Relaxed structures from a DFT study of interstitial H in amorphous Sn-Zn oxide (Sn:Zn = 1:1)

They can include metastable forms and reference structures, such as a clean host or a free molecule. Learned potentials proposed many of the starting structures, and made any amorphous part.

A periodic cell (O93Sn31Zn31), relaxed in r2SCAN:
155
Lattice="12.3863 0 0 0 12.3863 0 0 0 12.3863" pbc="T T T"
Sn 7.517 11.551 0.041
O 6.713 1.224 0.24
O 1.667 11.358 0.405
Zn 3.095 0.966 0.549
Zn 0.164 0.239 0.613
O 1.852 4.962 0.586
Sn 8.004 7.678 0.604
O 8.842 5.833 0.725
Zn 1.849 7.131 0.767
O 8.461 9.778 0.751
Zn 7.505 4.409 0.904
O 6.038 8.573 0.882
O 9.077 0.273 1.003
O 6.132 5.828 1.076
Sn 0.85 3.251 1.256
Zn 3.603 4.095 1.316
O 10.803 8.146 1.329
Sn 10.338 10.183 1.439
O 12.104 1.75 1.807
O 11.203 4.886 1.751
Sn 4.714 7.237 1.807
Sn 3.011 10.464 1.831
O 2.808 2.426 1.886
O 3.946 12.196 1.922
O 3.011 8.411 1.968
O 6.858 11.523 2.039
O 11.55 11.593 1.987
Sn 7.74 1.375 2.077
O 8.197 3.298 2.249
O 3.81 5.543 2.541
O 1.006 6.855 2.499
Zn 6.764 9.563 2.515
O 7.841 7.925 2.698
Sn 11.416 6.735 2.769
Zn 9.777 4.168 2.919
Zn 10.886 0.77 2.982
O 6.069 1.569 3.179
O 1.216 3.822 3.299
O 9.612 10.031 3.333
O 4.938 10.064 3.365
O 1.743 10.579 3.353
Sn 5.308 12.093 3.408
O 8.962 0.767 3.62
Zn 2.031 5.582 3.556
Zn 1.565 8.591 3.637
O 9.665 6.033 3.745
O 5.317 7.425 3.685
Zn 2.837 2.074 3.791
O 10.68 2.708 3.954
O 12.012 8.397 3.971
Zn 8.416 11.324 4.071
Zn 4.855 5.512 4.269
Zn 1.113 11.925 4.539
O 3.796 0.362 4.621
O 4.209 3.317 4.633
O 12.084 5.55 4.55
Sn 8.04 7.127 4.586
Sn 12.33 3.449 4.803
O 6.71 11.656 4.834
O 1.097 1.594 4.891
Sn 10.837 9.66 4.926
O 11.521 11.699 4.881
Zn 9.068 2.192 4.958
Zn 5.894 2.393 4.958
O 2.9 8.4 4.969
O 6.604 5.72 5.079
Sn 4.854 8.835 5.064
O 3.048 5.617 5.261
O 7.555 3.146 5.502
O 6.946 8.655 5.466
O 9.849 8.001 5.553
Sn 10.729 6.087 5.931
O 9.244 10.71 5.909
O 10.812 3.947 6.277
O 8.801 5.973 6.305
Sn 3.469 3.948 6.392
O 4.589 10.376 6.415
Zn 7.325 0.083 6.49
Zn 2.694 7.172 6.459
O 1.125 3.571 6.574
O 1.8 11.919 6.559
Sn 3.987 12.348 6.585
O 5.7 1.109 6.678
O 9.183 1.07 6.688
Sn 7.3 4.731 6.743
Sn 10.645 11.954 6.746
Zn 7.878 9.602 6.852
O 11.638 10.006 6.912
Sn 1.273 1.483 7.035
O 3.225 1.942 6.995
O 4.521 7.813 7.031
O 11.679 1.268 7.142
O 5.408 4.047 7.187
O 12.145 6.358 7.328
O 2.022 8.792 7.681
Sn 10.255 2.677 7.752
O 2.786 5.126 7.842
Zn 1.026 10.507 7.76
O 7.466 11.272 8.016
O 8.478 3.687 8.075
Zn 5.728 2.333 8.177
Sn 3.932 9.51 8.203
Sn 0.775 4.841 8.309
O 7.137 6.055 8.417
Zn 5.384 6.837 8.438
Zn 10.336 9.486 8.459
O 3.799 11.627 8.501
O 8.514 8.714 8.632
Zn 0.611 7.84 8.675
O 10.32 11.473 8.691
O 11.742 3.453 8.932
Zn 8.545 0.176 9.123
O 1.413 1.195 9.058
O 5.611 8.804 9.266
O 9.626 1.841 9.48
O 4.357 2.503 9.524
Zn 7.163 10.083 9.476
Zn 3.495 4.233 9.564
O 1.137 6.304 9.623
O 11.419 8.418 9.564
Zn 3.248 0.782 9.695
O 6.934 1.92 9.736
Sn 8.358 6.971 9.737
O 0.857 10.769 9.745
O 4.636 5.725 9.796
O 1.658 3.813 9.95
Sn 8.363 3.385 10.108
O 3.294 9.117 10.093
O 9.324 5.244 10.271
Zn 11.438 11.395 10.329
Sn 0.397 2.285 10.473
O 8.704 11.984 10.918
O 6.819 7.17 11.144
O 11.626 0.739 11.212
Sn 5.507 2.178 11.245
O 6.391 10.406 11.206
O 6.857 4.051 11.345
Zn 1.024 5.317 11.253
O 9.273 7.903 11.316
Sn 5.028 8.872 11.341
Sn 1.942 10.059 11.256
O 4.195 0.666 11.389
Sn 5.443 5.574 11.554
Sn 11.337 8.213 11.561
Zn 9.796 1.153 11.744
O 12.038 3.664 11.848
O 11.7 6.288 11.761
O 9.316 3.11 11.915
O 11.102 10.193 11.899
O 4.466 3.795 12.039
O 1.003 8.429 11.959
O 1.517 1.867 12.114
Sn 10.393 4.863 12.168
O 4.109 7.102 12.169
O 3.738 10.038 12.355

A periodic cell (HO93Sn31Zn31, net moment 1 μB), relaxed in r2SCAN:
156
Lattice="12.3863 0 0 0 12.3863 0 0 0 12.3863" pbc="T T T"
Zn 10.256 1.571 0.025
O 6.7 1.182 0.183
O 1.679 11.377 0.408
Zn 0.177 0.217 0.571
Zn 3.038 0.956 0.558
O 1.802 4.949 0.568
Sn 7.986 7.68 0.595
O 8.822 5.848 0.735
Zn 1.823 7.147 0.758
O 8.427 9.766 0.76
O 9.055 0.255 0.853
Zn 7.512 4.388 0.906
O 6.018 8.537 0.883
O 6.117 5.785 1.072
Sn 0.71 3.29 1.223
Zn 3.526 4.057 1.281
O 10.791 8.162 1.319
Sn 10.314 10.201 1.424
O 11.683 1.866 1.523
O 11.196 4.885 1.708
Sn 4.7 7.198 1.798
Sn 3.022 10.432 1.837
O 2.708 2.405 1.885
O 3.948 12.172 1.903
Sn 7.707 1.308 2.032
O 2.997 8.372 1.988
O 6.875 11.55 2.013
O 11.536 11.633 1.955
O 8.218 3.229 2.21
O 3.786 5.501 2.518
O 0.979 6.828 2.484
Zn 6.765 9.57 2.476
O 7.835 7.928 2.7
Sn 11.386 6.74 2.759
H 1.309 0.252 2.865
Zn 9.79 4.124 2.884
Zn 10.918 0.738 3.064
O 6.048 1.568 3.149
O 1.086 3.809 3.231
O 4.939 10.053 3.343
O 9.621 10.051 3.318
O 1.768 10.509 3.386
Sn 5.304 12.086 3.394
Zn 2.007 5.529 3.513
O 8.951 0.738 3.56
Zn 1.569 8.516 3.642
O 9.65 6 3.715
O 5.295 7.401 3.676
Zn 2.83 2.025 3.773
O 12.01 8.405 3.945
O 10.692 2.663 3.959
Zn 8.4 11.308 4.083
Zn 4.836 5.491 4.251
Zn 1.123 11.963 4.49
O 3.779 0.346 4.601
O 4.183 3.292 4.614
O 12.072 5.562 4.556
Sn 8.025 7.119 4.575
Sn 12.301 3.474 4.83
O 6.697 11.667 4.823
O 11.512 11.736 4.839
O 1.08 1.659 4.915
Zn 9.028 2.167 4.908
Zn 5.884 2.393 4.932
Sn 10.836 9.66 4.915
O 2.898 8.377 4.975
O 6.584 5.712 5.069
Sn 4.853 8.822 5.055
O 3.017 5.591 5.226
O 7.544 3.149 5.477
O 9.851 7.986 5.504
O 6.938 8.655 5.461
Sn 10.713 6.099 5.932
O 9.243 10.695 5.892
O 10.782 3.962 6.266
O 8.783 5.975 6.289
Sn 3.46 3.94 6.377
O 4.576 10.377 6.394
Zn 7.301 0.074 6.51
Zn 2.708 7.144 6.467
O 1.773 11.934 6.519
O 9.171 1.081 6.647
O 1.112 3.594 6.583
Sn 3.97 12.348 6.566
O 5.678 1.113 6.651
Sn 7.283 4.729 6.735
Sn 10.63 11.968 6.714
Zn 7.812 9.629 6.88
O 11.639 10.025 6.876
Sn 1.254 1.492 7.035
O 3.205 1.943 6.988
O 4.522 7.812 7.024
O 11.661 1.284 7.12
O 5.396 4.029 7.169
O 12.123 6.372 7.331
Sn 10.223 2.679 7.73
O 2.025 8.815 7.675
O 2.785 5.151 7.815
Zn 1.02 10.523 7.761
O 7.447 11.263 7.996
O 8.441 3.674 8.076
Zn 5.748 2.317 8.163
Sn 3.951 9.517 8.196
Sn 0.766 4.857 8.294
O 7.124 6.053 8.399
Zn 10.314 9.509 8.447
Zn 5.389 6.864 8.452
O 3.77 11.634 8.476
O 8.52 8.7 8.614
Zn 0.615 7.864 8.666
O 10.331 11.497 8.652
O 11.731 3.46 8.898
O 1.395 1.196 9.049
Zn 8.584 0.202 9.191
O 5.627 8.813 9.268
O 9.637 1.848 9.471
O 4.366 2.499 9.498
Zn 3.498 4.232 9.531
O 1.141 6.318 9.604
O 11.427 8.461 9.551
Zn 7.267 10.165 9.609
Zn 3.235 0.782 9.669
O 6.942 1.867 9.739
Sn 8.34 6.978 9.715
O 4.638 5.717 9.788
O 0.821 10.808 9.75
O 1.659 3.811 9.927
Sn 8.371 3.341 10.123
O 3.275 9.134 10.075
O 9.302 5.241 10.253
Zn 11.361 11.437 10.332
Sn 0.368 2.298 10.435
O 8.526 11.415 10.675
O 6.816 7.145 11.142
O 11.578 0.774 11.192
Sn 5.484 2.161 11.227
Zn 1.03 5.333 11.226
Sn 1.919 10.077 11.24
O 6.845 4.011 11.33
O 9.271 7.889 11.309
Sn 4.985 8.848 11.326
O 6.192 10.444 11.264
O 4.123 0.695 11.387
Sn 5.44 5.548 11.548
Sn 11.325 8.252 11.543
O 11.716 6.333 11.744
O 11.989 3.711 11.769
O 11.098 10.225 11.906
O 9.306 3.2 11.964
O 4.447 3.776 12.03
O 0.985 8.455 11.958
O 1.417 1.871 12.147
Sn 10.368 4.957 12.122
O 4.092 7.071 12.161
Sn 7.498 11.527 12.347
O 3.667 9.962 12.37

A periodic cell (HO93Sn31Zn31, net moment 1 μB), relaxed in HSE06:
156
Lattice="12.3863 0 0 0 12.3863 0 0 0 12.3863" pbc="T T T"
Zn 10.253 1.594 0.002
O 6.673 1.189 0.188
O 1.672 11.358 0.408
Zn 0.173 0.215 0.559
Zn 3.052 0.962 0.563
O 1.787 4.95 0.573
Sn 7.989 7.697 0.591
O 8.813 5.87 0.712
O 9.027 0.31 0.845
Zn 1.797 7.161 0.793
O 8.45 9.774 0.77
Zn 7.511 4.408 0.891
O 6.032 8.527 0.88
O 6.097 5.784 1.065
Sn 0.722 3.283 1.214
Zn 3.524 4.064 1.266
O 10.824 8.16 1.333
Sn 10.333 10.172 1.444
O 11.688 1.883 1.505
O 11.178 4.923 1.7
Sn 4.705 7.202 1.787
Sn 3.015 10.431 1.83
O 2.696 2.413 1.887
O 11.501 11.649 1.939
O 3.946 12.158 1.915
Sn 7.687 1.33 2.023
O 3.008 8.378 1.979
O 6.876 11.55 2.007
O 8.207 3.239 2.193
O 3.789 5.513 2.507
O 0.975 6.835 2.521
Zn 6.755 9.564 2.473
O 7.836 7.925 2.698
H 1.335 0.107 2.8
Sn 11.386 6.742 2.78
Zn 9.781 4.143 2.874
Zn 10.878 0.776 3.008
O 6.045 1.552 3.151
O 1.056 3.812 3.219
O 9.638 10.045 3.331
O 1.747 10.529 3.35
O 4.946 10.056 3.354
Sn 5.312 12.076 3.393
O 8.936 0.76 3.545
Zn 2.018 5.509 3.507
O 9.646 6.024 3.701
O 5.285 7.416 3.666
Zn 1.564 8.534 3.657
Zn 2.829 2.01 3.78
O 10.682 2.68 3.95
O 11.998 8.399 3.972
Zn 8.43 11.33 4.084
Zn 4.839 5.516 4.248
Zn 1.091 11.921 4.55
O 3.794 0.33 4.604
O 4.174 3.281 4.618
O 12.042 5.542 4.561
Sn 8.032 7.116 4.568
Sn 12.293 3.46 4.823
O 6.708 11.662 4.808
O 1.066 1.647 4.902
Zn 9.03 2.164 4.921
Zn 5.881 2.385 4.936
Sn 10.823 9.643 4.94
O 11.5 11.697 4.869
O 2.917 8.391 4.974
O 6.596 5.72 5.063
Sn 4.862 8.831 5.054
O 3.031 5.581 5.233
O 7.539 3.149 5.481
O 9.849 7.968 5.521
O 6.936 8.638 5.461
Sn 10.71 6.078 5.939
O 9.244 10.684 5.905
O 10.78 3.934 6.266
O 8.789 5.948 6.258
Sn 3.471 3.928 6.373
O 4.573 10.376 6.398
Zn 7.278 0.039 6.514
Zn 2.735 7.153 6.454
O 1.774 11.94 6.535
O 1.095 3.579 6.571
Sn 3.963 12.344 6.563
O 5.668 1.097 6.66
O 9.182 1.072 6.653
Sn 7.289 4.729 6.726
Sn 10.624 11.955 6.725
Zn 7.819 9.602 6.891
O 11.631 10.015 6.891
Sn 1.246 1.496 7.027
O 3.194 1.938 6.968
O 4.528 7.828 7.039
O 11.662 1.262 7.128
O 5.404 4.028 7.149
O 12.106 6.333 7.335
Sn 10.229 2.666 7.732
O 2.032 8.819 7.69
O 2.777 5.101 7.809
Zn 1.018 10.519 7.779
O 7.46 11.248 8.004
O 8.453 3.682 8.071
Zn 5.751 2.321 8.159
Sn 3.95 9.52 8.198
Sn 0.767 4.829 8.287
O 7.145 6.07 8.381
Zn 5.407 6.876 8.466
Zn 10.317 9.498 8.457
O 3.77 11.632 8.462
O 8.527 8.683 8.633
Zn 0.614 7.836 8.666
O 10.339 11.492 8.66
O 11.742 3.441 8.892
O 1.397 1.219 9.039
Zn 8.61 0.194 9.199
O 5.615 8.828 9.287
O 9.622 1.865 9.467
O 4.372 2.505 9.494
Zn 3.497 4.234 9.534
O 1.142 6.287 9.582
O 11.455 8.486 9.568
Zn 7.262 10.176 9.628
Zn 3.242 0.791 9.657
O 6.94 1.904 9.747
Sn 8.338 6.975 9.729
O 4.651 5.715 9.791
O 0.841 10.82 9.772
O 1.653 3.807 9.933
Sn 8.371 3.364 10.111
O 3.282 9.166 10.08
O 9.304 5.256 10.245
Zn 11.384 11.434 10.341
Sn 0.376 2.302 10.437
O 8.505 11.431 10.692
O 6.833 7.142 11.143
O 11.583 0.787 11.181
Sn 5.488 2.176 11.219
Zn 1.004 5.319 11.219
Sn 1.916 10.064 11.249
O 6.852 4.034 11.317
O 9.275 7.896 11.315
Sn 4.979 8.867 11.331
O 6.204 10.436 11.299
O 4.122 0.728 11.384
Sn 5.452 5.561 11.543
Sn 11.323 8.256 11.545
O 11.701 6.34 11.722
O 11.987 3.715 11.772
O 9.312 3.23 11.941
O 11.1 10.214 11.924
O 4.471 3.786 12.027
O 0.984 8.447 11.954
O 1.413 1.871 12.148
Sn 10.365 4.972 12.124
O 4.126 7.095 12.146
O 3.661 9.966 12.373
Sn 7.503 11.538 12.366

A periodic cell (HO93Sn31Zn31, charge -1), relaxed in r2SCAN:
156
Lattice="12.3863 0 0 0 12.3863 0 0 0 12.3863" pbc="T T T"
O 6.714 1.183 0.173
O 1.699 11.405 0.38
Zn 0.211 0.261 0.569
Zn 3.042 0.936 0.596
O 1.833 4.978 0.564
Sn 8.008 7.694 0.602
O 8.832 5.859 0.723
Zn 1.846 7.141 0.776
O 8.458 9.78 0.777
O 9.073 0.268 0.868
Zn 7.538 4.383 0.874
O 6.049 8.533 0.889
O 6.14 5.769 1.067
Sn 0.744 3.299 1.21
Zn 3.571 4.048 1.289
O 10.815 8.188 1.343
O 11.627 1.935 1.424
Sn 10.337 10.225 1.46
O 11.182 4.916 1.704
Sn 4.749 7.17 1.802
Sn 3.045 10.376 1.834
O 2.737 2.437 1.876
O 3.96 12.128 1.916
Sn 7.678 1.314 2.031
O 3.064 8.304 1.964
O 6.88 11.546 2.013
O 11.552 11.693 2.025
O 8.212 3.23 2.197
O 3.817 5.486 2.517
O 0.982 6.821 2.5
Zn 6.769 9.568 2.497
O 7.848 7.933 2.71
H 1.376 0.654 2.788
Sn 11.387 6.736 2.777
Zn 10.798 0.937 2.902
Zn 9.768 4.159 2.874
O 6.034 1.557 3.148
O 1.03 3.82 3.196
O 1.669 10.328 3.218
O 9.643 10.04 3.34
O 4.944 10.032 3.358
Sn 5.304 12.07 3.416
Zn 2.026 5.489 3.48
O 8.933 0.759 3.558
Zn 0.664 11.896 3.646
Zn 2.676 1.835 3.749
O 9.634 6.013 3.714
O 5.325 7.382 3.69
Zn 1.573 8.441 3.669
O 10.654 2.714 3.952
O 11.987 8.335 4.016
Zn 8.442 11.317 4.101
Zn 4.825 5.452 4.259
O 3.817 0.34 4.625
O 4.12 3.259 4.603
O 12.051 5.554 4.579
Sn 8.001 7.099 4.582
Sn 12.296 3.483 4.848
O 6.726 11.651 4.818
Zn 9.011 2.181 4.928
Zn 5.806 2.366 4.944
O 11.518 11.634 4.864
O 1.002 1.755 4.997
O 2.907 8.334 5.002
Sn 10.831 9.616 4.967
O 6.569 5.683 5.074
Sn 4.848 8.798 5.07
O 3.001 5.577 5.199
O 7.49 3.104 5.492
O 6.934 8.638 5.479
O 9.807 7.971 5.556
O 9.247 10.686 5.916
Sn 10.696 6.091 5.954
O 10.779 3.943 6.283
O 8.764 5.922 6.266
Sn 3.408 3.928 6.359
O 4.576 10.363 6.399
Zn 7.291 0.068 6.514
Zn 2.734 7.099 6.506
O 9.188 1.068 6.643
O 1.114 3.644 6.649
Sn 3.931 12.327 6.592
O 5.663 1.084 6.663
Sn 7.259 4.696 6.739
O 1.85 11.954 6.691
Sn 10.656 11.95 6.721
Zn 7.817 9.62 6.886
O 11.631 9.982 6.927
Sn 1.255 1.476 7.029
O 3.206 1.961 7.013
O 4.543 7.807 7.039
O 11.663 1.252 7.197
O 5.367 4.024 7.176
O 12.073 6.387 7.371
Sn 10.24 2.661 7.749
O 2.04 8.809 7.69
Zn 1.041 10.521 7.741
O 2.8 5.223 7.79
O 7.457 11.258 8.003
O 8.453 3.664 8.071
Zn 5.708 2.299 8.155
Sn 3.965 9.518 8.209
Sn 0.769 4.883 8.304
O 7.147 6.042 8.405
Zn 5.416 6.86 8.449
Zn 10.314 9.508 8.472
O 3.885 11.62 8.536
O 8.525 8.698 8.625
Zn 0.611 7.896 8.679
O 10.331 11.496 8.667
O 11.724 3.477 8.924
O 1.411 1.22 9.071
Zn 8.591 0.192 9.185
O 5.645 8.807 9.278
O 9.626 1.842 9.489
O 4.352 2.497 9.51
Zn 3.514 4.244 9.487
O 1.144 6.348 9.608
O 11.438 8.493 9.594
Zn 7.261 10.171 9.614
Zn 3.234 0.759 9.679
O 6.931 1.879 9.733
Sn 8.356 6.982 9.725
O 4.663 5.711 9.775
O 0.837 10.8 9.751
O 1.678 3.845 9.918
Sn 8.367 3.352 10.108
O 3.286 9.115 10.085
O 9.322 5.253 10.245
Zn 11.402 11.443 10.323
Sn 0.389 2.324 10.43
O 8.529 11.424 10.686
O 6.839 7.143 11.145
O 11.6 0.782 11.178
Sn 5.478 2.156 11.222
Zn 1.05 5.363 11.228
Sn 1.937 10.085 11.241
O 6.861 4.022 11.319
O 9.287 7.91 11.321
Sn 4.999 8.835 11.327
O 6.208 10.431 11.281
O 4.12 0.696 11.409
Sn 5.458 5.546 11.538
Sn 11.343 8.281 11.581
O 12.022 3.752 11.756
O 11.727 6.36 11.753
O 9.312 3.223 11.946
O 4.473 3.779 12.028
O 1.003 8.472 11.989
O 11.126 10.265 11.953
O 1.429 1.889 12.147
Sn 10.389 4.972 12.115
O 4.138 7.063 12.144
Zn 10.229 1.569 12.325
O 3.685 9.957 12.367
Sn 7.511 11.519 12.361

A periodic cell (HO93Sn31Zn31, charge -1), relaxed in HSE06:
156
Lattice="12.3863 0 0 0 12.3863 0 0 0 12.3863" pbc="T T T"
O 6.684 1.187 0.177
O 1.693 11.386 0.382
Zn 0.21 0.26 0.572
Zn 3.05 0.934 0.604
O 1.817 4.977 0.57
Sn 8.008 7.706 0.597
O 8.825 5.878 0.7
Zn 1.822 7.149 0.81
O 8.476 9.785 0.784
O 9.041 0.317 0.859
Zn 7.538 4.398 0.858
O 6.061 8.523 0.885
O 6.126 5.771 1.059
Sn 0.753 3.29 1.205
Zn 3.567 4.051 1.269
O 11.629 1.95 1.411
O 10.846 8.183 1.355
Sn 10.349 10.191 1.475
O 11.163 4.951 1.698
Sn 4.755 7.17 1.793
Sn 3.037 10.369 1.827
O 2.723 2.445 1.875
O 3.951 12.107 1.933
Sn 7.658 1.331 2.022
O 3.079 8.302 1.95
O 6.878 11.544 2.005
O 11.515 11.696 2.014
O 8.202 3.235 2.179
O 3.822 5.492 2.503
O 0.978 6.824 2.537
Zn 6.756 9.56 2.494
O 7.845 7.928 2.706
H 1.333 0.658 2.78
Sn 11.386 6.736 2.795
Zn 10.768 0.965 2.865
Zn 9.759 4.174 2.867
O 6.03 1.538 3.15
O 0.998 3.826 3.186
O 1.658 10.308 3.192
O 4.949 10.03 3.37
O 9.656 10.029 3.35
Sn 5.309 12.057 3.416
O 8.917 0.777 3.541
Zn 2.039 5.465 3.47
Zn 0.632 11.861 3.624
O 9.629 6.037 3.695
O 5.314 7.39 3.681
Zn 1.567 8.442 3.696
Zn 2.674 1.828 3.754
O 10.643 2.732 3.949
O 11.973 8.328 4.039
Zn 8.472 11.338 4.101
Zn 4.829 5.462 4.253
O 3.831 0.331 4.627
O 4.118 3.254 4.611
O 12.019 5.539 4.587
Sn 8.008 7.095 4.573
Sn 12.284 3.479 4.846
O 6.737 11.642 4.801
Zn 9.011 2.173 4.939
Zn 5.801 2.354 4.949
O 11.512 11.605 4.88
O 0.996 1.772 5.003
O 2.925 8.328 5.008
Sn 10.821 9.602 4.987
O 6.581 5.689 5.066
Sn 4.856 8.8 5.072
O 3.012 5.563 5.201
O 7.485 3.103 5.496
O 6.934 8.618 5.478
O 9.807 7.955 5.574
O 9.252 10.678 5.925
Sn 10.694 6.077 5.968
O 8.772 5.893 6.229
O 10.784 3.921 6.29
Sn 3.414 3.92 6.357
O 4.567 10.36 6.4
Zn 7.263 0.026 6.518
Zn 2.766 7.09 6.507
O 9.201 1.06 6.649
O 1.106 3.641 6.649
Sn 3.92 12.322 6.587
O 5.65 1.065 6.674
Sn 7.264 4.694 6.729
Sn 10.657 11.941 6.725
O 1.85 11.97 6.699
Zn 7.834 9.588 6.894
O 11.628 9.98 6.933
Sn 1.25 1.486 7.028
O 3.197 1.963 7.001
O 4.552 7.822 7.054
O 11.666 1.236 7.198
O 5.375 4.026 7.158
O 12.061 6.356 7.378
O 2.049 8.818 7.706
Zn 1.047 10.525 7.746
Sn 10.246 2.649 7.752
O 2.796 5.196 7.781
O 7.475 11.239 8.008
O 8.465 3.672 8.066
Zn 5.706 2.305 8.15
Sn 3.965 9.521 8.211
Sn 0.77 4.861 8.3
O 7.173 6.06 8.383
Zn 5.438 6.872 8.462
Zn 10.323 9.501 8.481
O 3.881 11.616 8.521
O 8.539 8.68 8.642
Zn 0.619 7.876 8.685
O 10.349 11.493 8.67
O 11.733 3.459 8.922
O 1.409 1.241 9.066
Zn 8.626 0.176 9.186
O 5.635 8.822 9.296
O 9.611 1.856 9.483
O 4.355 2.503 9.506
Zn 3.514 4.251 9.488
O 1.144 6.32 9.593
O 11.468 8.518 9.611
Zn 7.253 10.18 9.631
Zn 3.239 0.768 9.667
O 6.924 1.919 9.742
Sn 8.357 6.979 9.736
O 4.681 5.707 9.776
O 0.862 10.811 9.769
O 1.674 3.841 9.92
Sn 8.367 3.372 10.096
O 3.294 9.144 10.09
O 9.325 5.266 10.237
Zn 11.432 11.443 10.332
Sn 0.394 2.327 10.434
O 8.505 11.437 10.699
O 6.857 7.141 11.142
O 11.603 0.795 11.17
Sn 5.478 2.168 11.214
Zn 1.025 5.347 11.224
Sn 1.934 10.071 11.25
O 6.873 4.048 11.307
O 9.292 7.915 11.327
Sn 4.992 8.851 11.332
O 6.216 10.424 11.313
O 4.115 0.728 11.407
Sn 5.473 5.559 11.531
Sn 11.341 8.282 11.583
O 11.712 6.365 11.733
O 12.02 3.756 11.761
O 9.319 3.249 11.921
O 4.5 3.789 12.023
O 1.002 8.463 11.985
O 11.126 10.251 11.969
O 1.422 1.89 12.15
Sn 10.386 4.984 12.116
O 4.172 7.082 12.128
Zn 10.227 1.589 12.308
O 3.678 9.958 12.371
Sn 7.513 11.529 12.377

A periodic cell (HO93Sn31Zn31, charge +1), relaxed in r2SCAN:
156
Lattice="12.3863 0 0 0 12.3863 0 0 0 12.3863" pbc="T T T"
Zn 10.259 1.54 0.059
O 6.746 1.163 0.166
O 1.682 11.347 0.413
Zn 0.202 0.205 0.587
Zn 3.087 1.028 0.577
Sn 8.018 7.697 0.551
O 1.721 5.032 0.656
O 8.767 5.833 0.676
O 8.382 9.777 0.725
O 9.094 0.16 0.869
O 6.006 8.509 0.863
Zn 7.482 4.38 0.963
Zn 1.6 7.137 0.951
O 6.03 5.705 1.123
Sn 0.693 3.283 1.26
Zn 3.489 4.124 1.279
O 10.628 8.129 1.356
Sn 10.247 10.242 1.415
O 11.694 1.823 1.561
O 11.133 4.85 1.733
Sn 4.655 7.196 1.772
Sn 3.078 10.485 1.796
O 2.729 2.442 1.908
O 4.028 12.214 1.864
Sn 7.71 1.233 2.047
O 2.942 8.38 1.982
O 6.867 11.564 2.011
O 11.599 11.574 1.994
O 8.214 3.148 2.172
Zn 6.754 9.592 2.403
O 3.645 5.578 2.541
O 7.853 7.966 2.626
O 0.74 6.965 2.721
Sn 11.118 6.681 2.827
Zn 9.777 3.978 2.899
H 0.033 10.259 2.965
Zn 10.928 0.676 3.111
O 6.081 1.552 3.202
O 1.087 3.788 3.256
O 4.959 10.035 3.318
O 9.58 10.077 3.314
O 12.258 9.397 3.419
O 2 10.731 3.42
Sn 5.296 12.088 3.421
O 8.941 0.678 3.588
Zn 1.853 5.577 3.572
O 9.353 5.828 3.58
O 5.38 7.353 3.649
Zn 1.682 8.661 3.634
Zn 2.875 2.079 3.795
O 10.694 2.562 3.993
Zn 8.352 11.255 4.13
Zn 4.706 5.443 4.232
Sn 7.745 6.954 4.349
O 11.903 5.385 4.493
O 3.797 0.384 4.627
O 4.227 3.341 4.631
Zn 1.205 11.971 4.601
Sn 12.297 3.378 4.84
O 10.716 7.731 4.774
Sn 10.903 9.733 4.848
O 1.129 1.607 4.9
Zn 9.025 2.092 4.945
O 2.956 8.326 4.946
O 6.665 11.611 4.865
O 11.512 11.811 4.86
Zn 5.939 2.437 4.951
Sn 4.889 8.818 5.039
O 6.468 5.602 5.091
O 2.926 5.565 5.27
O 6.971 8.589 5.403
O 7.616 3.189 5.489
O 9.29 10.54 5.908
Sn 10.717 6.003 5.955
O 8.763 6.255 6.186
O 10.706 3.914 6.281
Sn 3.499 3.934 6.419
O 4.573 10.364 6.385
Zn 7.278 0.05 6.533
Zn 2.714 7.146 6.472
O 1.063 3.555 6.601
O 1.799 11.929 6.59
Sn 3.997 12.353 6.586
O 9.155 1.012 6.68
O 5.698 1.133 6.658
Sn 7.34 4.767 6.745
Sn 10.63 11.933 6.732
O 11.671 10.001 6.839
Zn 7.779 9.555 6.877
O 3.213 1.947 6.994
O 4.543 7.797 7.011
O 11.663 1.262 7.126
Sn 1.262 1.486 7.073
O 5.442 4.031 7.182
O 12.12 6.32 7.331
O 2.034 8.783 7.655
Sn 10.234 2.643 7.763
Zn 1.026 10.497 7.788
O 2.785 5.09 7.865
O 7.46 11.199 7.971
O 8.48 3.703 8.086
Zn 5.77 2.337 8.177
Sn 3.964 9.501 8.193
Sn 0.772 4.823 8.328
O 7.151 6.065 8.365
Zn 5.383 6.83 8.446
Zn 10.316 9.502 8.487
O 3.817 11.62 8.49
O 8.541 8.659 8.583
Zn 0.626 7.846 8.669
O 10.354 11.468 8.665
O 11.739 3.431 8.93
O 1.414 1.194 9.085
Zn 8.578 0.182 9.181
O 5.635 8.78 9.259
O 9.629 1.819 9.481
O 4.375 2.474 9.505
Zn 3.498 4.2 9.592
O 1.124 6.304 9.618
O 11.446 8.451 9.564
Zn 7.263 10.137 9.598
Zn 3.259 0.755 9.69
O 6.954 1.856 9.735
Sn 8.353 6.955 9.712
O 4.687 5.664 9.777
O 0.827 10.776 9.77
O 1.655 3.814 9.992
Sn 8.374 3.323 10.14
O 3.269 9.105 10.065
O 9.305 5.222 10.26
Zn 11.381 11.429 10.353
Sn 0.38 2.289 10.476
O 8.52 11.39 10.652
O 6.838 7.11 11.143
O 11.592 0.758 11.219
Sn 5.496 2.163 11.234
O 6.178 10.429 11.241
Zn 1.022 5.353 11.261
O 9.274 7.912 11.272
Sn 4.99 8.817 11.309
Sn 1.918 10.026 11.26
O 4.146 0.69 11.409
O 6.833 3.969 11.358
Sn 5.445 5.528 11.56
Sn 11.31 8.243 11.559
O 11.994 3.699 11.812
O 11.692 6.327 11.791
O 11.078 10.213 11.929
O 9.322 3.163 11.959
O 4.398 3.774 12.021
O 0.951 8.435 12.019
Sn 10.352 4.929 12.142
O 4.122 7.059 12.127
O 1.425 1.868 12.193
Sn 7.475 11.531 12.31
O 3.681 9.94 12.354
